First-principles data

We ran DFT (r2SCAN) on Rh3Sn (I4/mmm) and found that its magnetisation is 0.17 T and its spin polarisation at Fermi level is 52 %.

When CsNaZrS3 (Cmcm) is calculated with r2SCAN+rVV10 shifted to the HSE06 gap, the refractive index at long wavelengths is 2.14, the electronic permittivity is 4.58, the refractive index at 589 nm is 2.27, the birefringence at long wavelengths is 0.120, the birefringence at 589 nm is 0.177 and the Abbe number is 9.9.

When barium peroxide (Cmce) is calculated with DFT (r2SCAN), the mean Bader charge (Ba) is 1.58 e and the mean Bader charge (O) is -0.79 e.

When TlV2(P2O7)2 (P-1) is calculated with r2SCAN+U, the volume is 12.6 Å³/atom.

We ran DFT (r2SCAN) on Y2NiCu (Amm2) and found that its volume is 20.8 Å³/atom.

We ran DFT (r2SCAN) on RaPtH6 (R-3m) and found that its distance to the next valence band is 0.00 eV.

When La2AuAlSe5 (Cmc21) is calculated with r2SCAN+rVV10, the energy above hull is 80 meV/atom, the cohesive energy is 4.83 eV/atom, the density is 6.65 g/cm³ and the formation energy with spin-orbit coupling is -1.541 eV/atom.

When ordered LaGa1.5Al2.5 (P-4m2) is calculated with DFT (r2SCAN), the elastic constant (C11) is 97.4 GPa, the elastic constant (C12) is 55.5 GPa, the elastic constant (C13) is 62.3 GPa, the elastic constant (C33) is 112 GPa, the elastic constant (C44) is 31.8 GPa and the elastic constant (C66) is 45.9 GPa.